InGaZnO4 in the amorphous phase, Zn atom (bonded to 4 O; 3.00 Å from the defect) at an O vacancy holding one H (charge +1; as H on metal; the missing O was bonded to 3 In and 1 Zn; nearest metals Zn at 2.1 Å, In at 2.1 Å, In at 2.6 Å, In at 2.8 Å and Ga at 3.0 Å) by r2SCAN meta-GGA (remark: not checked against measurements; a learned potential made the glass; the structure isn't a minimum in HSE06; without the cell's charged background, about 0.2 eV higher per unit of positive charge; with the core hole its sign may differ) -> initial-state Zn 1s binding-energy shift (relative to its element's mean in the defect-free film) 0.42 eV, initial-state Zn 1s binding-energy shift (relative to the same atom without the defect) 0.03 eV
the gas-phase dissociative electron attachment e⁻ + BHMeCl → BMeCl⁻ + H by r2SCAN-D4//ωB97X-D3(BJ) (remark: not checked against measurements) -> thermochemical threshold energy at 0 K 3.83 eV
gas-phase dissociation AsH2Ph⁺ → AsHPh⁺ + H by ωB97M-V//ωB97X-D3(BJ) (remark: not checked against measurements) -> dissociation energy at 0 K 2.08 eV
gaseous ScO(OH), name: hydroxooxoscandium by binary-encounter-Bethe (BEB) theory on Hartree-Fock orbitals with an ωB97M-V threshold (remark: not checked against measurements; Hartree-Fock's electronic state may differ from DFT's) -> electron-impact ionization rate coefficient (Maxwellian electrons, kT = 2 eV) 3e-16 m³/s, electron-impact ionization rate coefficient (Maxwellian electrons, kT = 3 eV) 2.2e-15 m³/s, electron-impact ionization rate coefficient (Maxwellian electrons, kT = 5 eV) 1.2e-14 m³/s, electron-impact ionization rate coefficient (Maxwellian electrons, kT = 10 eV) 5.7e-14 m³/s
monolayer SnTe in the SnS structure, -4% in-plane biaxial strain, relaxed starting from a polar phase by r2SCAN meta-GGA (remark: not checked against measurements) -> valence band maximum relative to the vacuum above -3.604 eV, conduction band minimum relative to the vacuum above -3.301 eV
amorphous gallium zinc oxide with an atomic Ga:Zn ratio of 2:1, Ga atom (with a share of the trapped electrons; neighbours O at 1.88, 1.90 and 1.99 Å; nearest metal Ga at 2.40 Å; 3.27 Å from the defect) at an O vacancy holding one H (charge -1; as H on metal; the missing O was bonded to 3 Ga; nearest metals Ga at 1.9 Å, Ga at 1.9 Å, Ga at 2.3 Å, Zn at 3.2 Å and Ga at 3.3 Å) by r2SCAN meta-GGA (remark: a learned potential made the glass; metals trap two of the electrons, and in HSE06 such forms are almost never as stable as charge +1) -> gain of s electrons in the atom's sphere (relative to the same atom without the defect) 0.12
the reaction CNC(CH2)NC* → CH2CNC* + CN* on Ru(0001) by r2SCAN+rVV10//rev-vdW-DF2 (remark: not checked against measurements) -> reaction energy (each species adsorbed separately) 0.11 eV
H-terminated Si0.5Ge0.5(100)-(2×1) with one H per dimer atom, etch step (*Ge)2(*GeH)Si(OH) + H2O(g) + H2O(g) → (*Ge)2Si(OH)2 + *GeH2 + H2O(g) (H2O breaking the Si-Ge dimer bond, with a second H2O as the proton's relay), at the Si atom initially bonded to one O (1.66 Å) and three Ge (2.39, 2.39, 2.46 Å), 2.46 Å bond cleaved, 1.22 nm² surface cell by RPBE//r2SCAN+rVV10 (remark: r2SCAN+rVV10 missed its lab check on barriers; one random arrangement of the alloy) -> activation barrier (from the adsorbed state) 1.42 eV, transition-state energy (relative to the separated reactants) 1.05 eV, reverse barrier (from the adsorbed products) 1.34 eV